First-principles data

crystal	system	theory	remark	axial ⁹¹Zr hyperfine coupling b (A∥ = a + 2b) [MHz]
baddeleyite (zirconia)	complex of chlorine at the oxygen position and an oxygen vacancy defect, charge 0, spin 1/2, on the O site with 3 Zr at a mean 2.09 Å and the O site with 3 Zr at a mean 2.09 Å, about C1 symmetry, nucleus: Zr with 6 O at 2.03 to 2.32 Å, 4.01 Å from the atom with the most spin	DFT-HSE06	hardly checked against measurements for such a metal; the orbital term is left out, and may be large; the isotropic part lacks core polarization	1.86